Computed values

According to transition-state theory on PBEsol with r²SCAN+rVV10's prefactor, a Ni adatom on Cu(100) (remark: the same calculation in r2SCAN+rVV10 missed its lab check on barriers) has a k_hop per path along the easiest direction (T = 25 °C) of 0.0095 s⁻¹, a k_hop per path along the easiest direction (T = 100 °C) of 8.1 s⁻¹, a k_hop per path along the easiest direction (T = 250 °C) of 18000 s⁻¹ and a k_hop per path along the easiest direction (T = 400 °C) of 1.3e+06 s⁻¹.